DFT results

With r²SCAN with semicore states, we obtain for an O atom (bonded to 2 In and 1 Ga at 1.90 to 2.24 Å) in amorphous InGaZnO4 (cooled at 270 K/ps) (defect-free, quenched sample 4) (remark: such values missed their lab check; a learned potential made the glass) an oxygen-17 quadrupolar coupling C_Q of 4.75 MHz.
With rev-vdW-DF2, we obtain for the reaction H2O* + I* → HI* + OH* on Ni(111) (remark: this method missed its lab check) an ETS − EIS, with the reactants adsorbed separately as the initial state of 1.83 eV.
With transition-state theory on HSE06-D3(BJ)//r²SCAN+rVV10, we obtain for the reaction O-H* + InCp → O-In* + CpH (first ligand exchange) on bixbyite-structure In₂O₃(111) surface hydroxylated with 3.4 bridge-bonded OH per nm² (surface supercell of 1.78 nm²) (remark: r2SCAN+rVV10 missed its lab check on barriers; a higher saddle may lie on the way; a lower path may exist; its electronic state is in doubt) a log10 of the rate coefficient in s⁻¹ for crossing the barrier out of the adsorbed state at 100 °C of -1.6, a log10 of the rate coefficient in s⁻¹ for crossing the barrier out of the adsorbed state at 200 °C of 1.5, a log10 of the rate coefficient in s⁻¹ for crossing the barrier out of the adsorbed state at 300 °C of 3.6 and a log10 of the rate coefficient in s⁻¹ for crossing the barrier out of the adsorbed state at 400 °C of 5.0.
Calculations on the band of the O-H stretch of hydrogen-bonded OH bonded to Si (the higher in wavenumber of 2 such; one mode per cell) at the reacting site before the step O-H* + SiH3(NiPr2) → O-SiH3* + HNiPr2 on SiO₂ (amorphous, surface OH: 4.1 nm⁻²) (simulation cell of 1.5 nm²) with rev-vdW-DF2 (remark: one small patch, and a learned potential made the glass) yield an average length of the stretching bonds of 0.985 Å.